Computed values

Within LDA, Ga3Al3P2Sb4 [P3m1] ([11-20] axis strained uniaxially by +0.75%) is found to have a strain energy E_s of 0.311 meV atom⁻¹ and a tension-positive uniaxial stress of 0.613 GPa.
Al5As2Sb3 [I-4m2] (+1% biaxial strain in the (001) plane) was studied in GGA-PBEsol, where its strain energy E_s equals 1.407 meV atom⁻¹ and its direction-averaged in-plane stress σ_ip (positive for tension) equals 0.859 GPa.
Within Stillinger-Weber (force field), Cd3Zn3S2Se4 [P3m1] (under uniaxial strain of +1.6% in the [1-100] direction, other dimensions fixed) is found to have a strain energy E_s of 2.174 meV atom⁻¹ and a tension-positive uniaxial stress of 1.819 GPa.
Within r²SCAN, Ag2CdGeS4 [I-4] (under biaxial strain of +2.25% in the (001) plane, other dimensions fixed) is found to have a strain energy E_s of 8.776 meV atom⁻¹ and a direction-averaged in-plane stress σ_ip (positive for tension) of 2.570 GPa.
Within PET-OMat-S (machine-learned potential), Pd2Tl3 [P-3m1] (biaxially strained by -0.8% in the (10-10) plane) is found to have a strain energy E_s of 0.609 meV atom⁻¹ and a direction-averaged in-plane stress σ_ip (positive for tension) of -0.544 GPa.
Al2GeS [I-42d] (biaxially strained by -1% in the (110) plane) was studied in SevenNet-l3i5 (machine-learned potential), where its strain energy E_s equals 1.307 meV atom⁻¹ and its direction-averaged in-plane stress σ_ip (positive for tension) equals -0.919 GPa.
CdZn3S3Te [P3m1] (+1.5% uniaxial strain along [1-100]) was studied in r²SCAN, where its strain energy E_s equals 1.153 meV atom⁻¹ and its tension-positive uniaxial stress equals 1.064 GPa.
ZnAlBO4 [I-4] (biaxially strained by -1.6% in the (001) plane) was studied in LDA, where its strain energy E_s equals 2.889 meV atom⁻¹ and its direction-averaged in-plane stress σ_ip (positive for tension) equals -2.927 GPa.
Within r2SCAN+SOC, TeO2 [C2] (biaxially strained by -3% in the (100) plane) is found to have a strain energy E_s of 5.331 meV atom⁻¹ and a direction-averaged in-plane stress σ_ip (positive for tension) of -1.785 GPa.
Sc2InAl2N5 [C2/m] (+2% biaxial strain in the (001) plane, other dimensions held) was studied in r²SCAN, where its strain energy E_s equals 12.77 meV atom⁻¹ and its direction-averaged in-plane stress σ_ip (positive for tension) equals 9.271 GPa.
Within GGA-PBEsol, CaBiAsO6 [P312] (biaxially strained by +0.5% in the (11-20) plane) is found to have a strain energy E_s of 0.321 meV atom⁻¹ and a direction-averaged in-plane stress σ_ip (positive for tension) of 0.780 GPa.
Zn4InGaO7 [P63/mmc] (+2.4% biaxial strain in the (0001) plane) was studied in BEEF-vdW, where its strain energy E_s equals 9.850 meV atom⁻¹ and its direction-averaged in-plane stress σ_ip (positive for tension) equals 5.256 GPa.
Nb [Fddd] (biaxially strained by +1.5% in the (010) plane) was studied in PET-OMAD-S (machine-learned potential), where its strain energy E_s equals 3.955 meV atom⁻¹ and its direction-averaged in-plane stress σ_ip (positive for tension) equals 2.262 GPa.
InAl2BN4 [P-42m] (+1.2% uniaxial strain along [001]) was studied in r²SCAN, where its strain energy E_s equals 0.974 meV atom⁻¹ and its tension-positive uniaxial stress equals 2.731 GPa.
beta-BeO (under biaxial strain of +2% in the (110) plane, other dimensions fixed) was studied in Tersoff (force field) (remark: doubtful: the cell isn't fully relaxed), where its strain energy E_s equals 9.171 meV atom⁻¹ and its direction-averaged in-plane stress σ_ip (positive for tension) equals 8.636 GPa.
B19 WIr (biaxially strained by +1.5% in the (100) plane) was studied in PET-OMat-S (machine-learned potential), where its strain energy E_s equals 12.16 meV atom⁻¹ and its direction-averaged in-plane stress σ_ip (positive for tension) equals 8.275 GPa.
Within r²SCAN, beta-cristobalite SiO2 [I-42d] (+0.8% biaxial strain in the (001) plane) is found to have a strain energy E_s of -0.011 meV atom⁻¹ and a direction-averaged in-plane stress σ_ip (positive for tension) of 0.325 GPa.
LiHg2AlSe4 [I-4] (+1% biaxial strain in the (110) plane) was studied in GGA-PBEsol, where its strain energy E_s equals 1.227 meV atom⁻¹ and its direction-averaged in-plane stress σ_ip (positive for tension) equals 0.768 GPa.
Within GGA-PBEsol, GaAl3As2PSb [Pm] (biaxially strained by -0.5% in the (001) plane) is found to have a strain energy E_s of 0.552 meV atom⁻¹ and a direction-averaged in-plane stress σ_ip (positive for tension) of -0.753 GPa.
Within rev-vdW-DF2, SnS [P3m1] (biaxially strained by +1.5% in the (0001) plane) (remark: doubtful: it relaxed to a cell whose proportions differ from the given one's by over 8%) is found to have a strain energy E_s of 1.897 meV atom⁻¹ and a direction-averaged in-plane stress σ_ip (positive for tension) of 0.772 GPa.
Li2PtH6 [Fm-3m] (biaxially strained by +3.6% in the (001) plane) was studied in GGA-PBEsol, where its strain energy E_s equals 3.966 meV atom⁻¹ and its direction-averaged in-plane stress σ_ip (positive for tension) equals 2.264 GPa.
Within PET-OMat-S (machine-learned potential), ferroelectric LiNbO3 [R3c] (under uniaxial strain of +2.4% in the [0001] direction, other dimensions fixed) is found to have a strain energy E_s of 3.869 meV atom⁻¹ and a tension-positive uniaxial stress of 4.720 GPa.
Within r²SCAN, Cd4Zn2Se2Te3S [P1] (biaxially strained by +2% in the (100) plane) is found to have a strain energy E_s of 6.447 meV atom⁻¹ and a direction-averaged in-plane stress σ_ip (positive for tension) of 1.738 GPa.
In4GaP2Sb3 [R3m] (biaxially strained by +2% in the (0001) plane) was studied in LDA, where its strain energy E_s equals 7.881 meV atom⁻¹ and its direction-averaged in-plane stress σ_ip (positive for tension) equals 2.124 GPa.
L12 TiCo3 [Pm-3m] (biaxially strained by -2.4% in the (111) plane) was studied in MEAM (force field), where its strain energy E_s equals 16.96 meV atom⁻¹ and its direction-averaged in-plane stress σ_ip (positive for tension) equals -10.15 GPa.
ceria (CeO2) [Fm-3m] (+3% [001]/[110] shear strain) was studied in r²SCAN, where its strain energy E_s equals 2.082 meV atom⁻¹ and its σ_shear equals 1.658 GPa.
Within WC, Au3Cu [Pm-3m] (+3.6% [110]/[001] shear strain) is found to have a strain energy E_s of 2.547 meV atom⁻¹ and a σ_shear of 1.623 GPa.
CdI2-type NiO2 (+3% [11-20]/[0001] shear strain) was studied in LDA+U (remark: doubtful: it relaxed to a cell whose proportions differ from the given one's by over 8%), where its strain energy E_s equals 0.503 meV atom⁻¹ and its σ_shear equals 0.618 GPa.
CuAlS2 [P63/mmc] (+2.4% uniaxial strain along [11-20], other dimensions held) was studied in GAM, where its strain energy E_s equals 2.934 meV atom⁻¹ and its tension-positive uniaxial stress equals 2.188 GPa.
TiNiGe [Pnma] (biaxially strained by -0.75% in the (001) plane) was studied in r2SCAN+rVV10, where its strain energy E_s equals 1.467 meV atom⁻¹ and its direction-averaged in-plane stress σ_ip (positive for tension) equals -2.348 GPa.
Within SG4, alpha-quartz GeO2 [P3121] (+3% biaxial strain in the (0001) plane, other dimensions held) is found to have a strain energy E_s of 4.407 meV atom⁻¹ and a direction-averaged in-plane stress σ_ip (positive for tension) of 2.034 GPa.
Within GGA-PBEsol, Mg3V2O8 [Cmce] (-1% biaxial strain in the (001) plane) is found to have a strain energy E_s of 1.564 meV atom⁻¹ and a direction-averaged in-plane stress σ_ip (positive for tension) of -2.303 GPa.